[MACE-MPA-0 (machine-learned potential)] AlBN2 (P-4m2): V/N = 8.1 Å³ per atom